Ca₃SnNb₂O₉ (space group P3̄m1, no. 164) | SevenNet-l3i5 (machine-learned potential) | formation energy per atom -2.45 eV per atom
ScTaO₄ (space group P2₁, no. 4) | DFT-PBEsol | electron effective mass m* 1.94 m₀
Ni3Pd3InSn (space group Pmm2) | DFT-r2SCAN | formation energy per atom 0.12 eV per atom
Sc₂GaAlO₆ (space group P6̄m2, no. 187), biaxially strained by -1.2% in the (0001) plane | SevenNet-l3i5 (machine-learned potential) | strain energy 3.014 meV atom⁻¹ | average in-plane stress (σ_xx + σ_yy)/2 (tensile > 0) -3.778 GPa
HfSiO₄ (space group P4̄m2, no. 115), pressurized to 20 GPa | AM05 | calculated bandgap energy 2.43 eV [experiment: HfSiO4 (amorphous) at ambient pressure: band gap = 6.0 eV]
TlBiCr₂O₆ (space group Pmm2, no. 25) | DFT-r2SCAN | average volume per atom 12.9 Å³/atom
Co₂PtPd (space group Pmmm, no. 47), biaxially strained by -0.75% in the (001) plane | DFT (LDA) | magnetization M 1.06 Bohr magnetons per atom
AlZrGeN (space group P6̄m2, no. 187), pressurized to 1.5 GPa | DFT (LDA) | calculated bandgap energy 0.00 eV
beta-Ge3N4 (space group P63/m), started as P63 | DFT-PBEsol | density ρ 5.258 g/cm3 | mean NN distance 1.836 angstrom | lattice constant a 8.051 angstrom | unit-cell edge length c 3.082 angstrom | minimum Ge–neighbor distance d_min 1.834 angstrom [experiment: a = 8.028, c = 3.077 Å (β); Ge3N4 (phase not stated): density = 5.25 g/cm³ (300 K)]
Ga2AlP2As (space group P3m1) | PET-MAD-S 1.6 (machine-learned potential) | Hill-averaged shear modulus G_H 45.30 GPa | polycrystalline Young's modulus (Hill) 112.8 GPa | C11 142.4 GPa | C12 43.52 GPa | C13 34.69 GPa | C33 152.9 GPa
InB₂P₃ (space group Fmm2, no. 42) | DFT-r2SCAN (remark: doubtful) | electronic DOS in a window of about ±0.2 eV centered on the Fermi energy 0.074 states/eV per atom
BiRuO3 (space group R3c) | PET-OMat-S (machine-learned potential) | bulk modulus B 145 GPa
TaNbN₂ (space group Imm2, no. 44) | DFT (LDA) | electron effective mass m* 0.45 m₀
MgZnAsF (space group P3m1, no. 156), pressurized to 6 GPa | DFT-PBEsol | lattice constant a 4.358 angstrom | unit-cell edge length c 4.444 angstrom | density ρ 4.171 g/cm3 | mean NN distance 2.158 angstrom
Ti₂S₃O (space group Amm2, no. 38), -1.6% axial strain in the [010] direction | DFT (LDA) | total DOS at the Fermi energy 0.072 states/eV per atom | uniaxial stress (+ tensile, − compressive) -3.654 GPa
SnSi2Ge3 (space group Imm2), -2% uniaxial strain along [010] | DFT-PBEsol | strain energy 3.798 meV atom⁻¹ | uniaxial stress (+ tensile, − compressive) -2.559 GPa
Lu₂ScAlO₆ (space group P4/mmm, no. 123), constrained to the La₂ScAlO₆ lattice | DFT-PBEsol | mean NN distance 2.061 angstrom | mean bond length between the Lu site and its 12 nearest neighbours 2.763 angstrom
Al₅AsSb₄ (space group R3m, no. 160), biaxially strained by +1% in the (0001) plane | DFT-PBEsol | lattice constant a 4.338 angstrom | unit-cell edge length c 52.31 angstrom | density ρ 4.071 g/cm3 | mean NN distance 2.617 angstrom | min. Al–1NN distance 2.471 angstrom | longest Al–X distance (X = first-shell neighbor) 2.670 angstrom
SrCaNCl (space group R3m, no. 160), biaxially strained by +3.6% in the (0001) plane | DFT-PBEsol | strain energy 20.92 meV atom⁻¹ | average in-plane stress (σ_xx + σ_yy)/2 (tensile > 0) 4.324 GPa
SnGeO4 (space group Pmn21), -2.4% biaxial strain in the (001) plane, other dimensions held | PET-OMat-S (machine-learned potential) | strain energy 19.25 meV atom⁻¹ | average in-plane stress (σ_xx + σ_yy)/2 (tensile > 0) -12.02 GPa
Pb₄S₂SeTe (space group Pmm2, no. 25) | DFT-PBEsol (remark: doubtful: the gap is so narrow that the bands may be inverted) | electron effective mass m* 0.18 m₀
MoSe2, sheet, +1.5% biaxial strain in its plane | PET-OMAD-S (machine-learned potential) | frequency of the lowest Γ-point optical mode (negative values denote imaginary frequencies) 161.3 cm⁻¹
rock-salt SrO (space group Fm-3m), +1% uniaxial strain along [001] | CHGNet 0.3.0 (machine-learned potential) | strain energy 0.463 meV atom⁻¹ | uniaxial stress (+ tensile, − compressive) 0.895 GPa
Si₃C₂Ge (space group P3m1, no. 156) | PET-MAD-S 1.6 (machine-learned potential) | formation energy per atom 0.17 eV per atom
TiSiO4 (space group Cc) | DFT-PBEsol | mean clamped-ion dielectric constant 2.598 | orientationally averaged refractive index in the long-wavelength limit 1.612
moissanite-6H (SiC) | DFT-HSE06 | calculated bandgap energy 2.93 eV [experiment: band gap = 3.0 eV (6H, 300 K)]
MgGeN₂ (space group R3m, no. 160), under biaxial strain of +2% in the (0001) plane, other dimensions fixed | PET-OMAD-S (machine-learned potential) | strain energy 10.05 meV atom⁻¹ | average in-plane stress (σ_xx + σ_yy)/2 (tensile > 0) 6.347 GPa
Zr₄CN₃ (space group Pmmm, no. 47) | DFT-PBEsol | density ρ 7.230 g/cm3 | mean NN distance 2.282 angstrom | lattice constant a 3.242 angstrom | b-axis lattice constant 4.577 angstrom | unit-cell edge length c 6.484 angstrom | mean bond length between the Zr site and its 6 nearest neighbours 2.291 angstrom
GaAlP2 (space group R3m) | GFN1-xTB (tight binding) | average volume per atom 21.9 Å³/atom
CSiO₄ (space group P3̄m1, no. 164) | DFT-r2SCAN (remark: doubtful) | m_h* (harmonic average over directions) 1.280 m₀
Sn₃Ge₅ (space group P3m1, no. 156) | GFN1-xTB (tight binding) | average volume per atom 27.4 Å³/atom
Fe₄Co₃Ni (space group Pmm2, no. 25), biaxially strained by +2% in the (010) plane | DFT-PBEsol | longest Ni–X distance (X = first-shell neighbor) 2.544 angstrom | ε_zz (z normal to the (010) plane) -1.356 %